Sr4CaO5 (I4/m), (001) surface, 5.1 Å film by DFT (LDA) -> calculated smallest direct gap 2.346 eV
HgKTeTl(110) (F-43m, #216), thickness t = 11.3 Å by vdW-DF-cx (remark: doubtful: the cells may differ in a second way, such as a distortion that only some of them made, so their differences needn't come from the stated change) -> calculated smallest direct gap 1.312 eV
AsBa2BiCd (Cmc21, #36) by HISS -> calculated smallest direct gap 0.601 eV
Cs2I4Mg(100) (I4/mmm, #139), thickness t = 5.8 Å by HSE03 -> calculated smallest direct gap 4.065 eV
BaAuSbSe3 (P21/m), (010) surface, 6.1 Å film by rev-vdW-DF2 -> calculated smallest direct gap 0.998 eV
InGa3Al2N6 (P31m), (10-10) surface, 4.8 Å film by N12-SX -> calculated smallest direct gap 2.699 eV
BaF5IPb2(100) (P4/nmm, #129), thickness t = 9.0 Å by HISS -> calculated smallest direct gap 4.389 eV
AlAs5BGa3(010) (Cm, #8), thickness t = 5.8 Å by hybrid DFT (HSE06) -> calculated smallest direct gap 0.984 eV
AsClSe (P63mc, #186), freestanding sheet, 1-layer slab by HISS -> calculated smallest direct gap 2.994 eV
BaP2SrZn (Cmc21, #36) by DFT-PBEsol -> calculated smallest direct gap 0.744 eV
ordered Hg0.8Zn0.2Se0.4Te0.6(11-20) (R3m, #160), thickness t = 8.9 Å by MS1 -> calculated smallest direct gap 0.875 eV
wurtzite CdO(10-10) (P63mc, #186), thickness t = 12.6 Å by HISS -> calculated smallest direct gap 1.942 eV [measured: bulk CdO (cubic, Fm-3m): smallest direct gap = 2.27 eV]
ordered In0.5Al0.5Cl3 (C2, #5), freestanding sheet, 1-layer slab by HSE06+D3 -> calculated smallest direct gap 5.532 eV
Ag2O2Pd(110) (C2/m, #12), thickness t = 11.3 Å by hybrid DFT (HSE06) -> calculated smallest direct gap 1.214 eV
FePtSb2Ti2(110) (I-42d, #122), thickness t = 4.3 Å by HISS -> calculated smallest direct gap 1.205 eV
Li2BaCaP2 (P-3m1), (11-20) surface, 4.4 Å film by sX-LDA -> calculated smallest direct gap 0.852 eV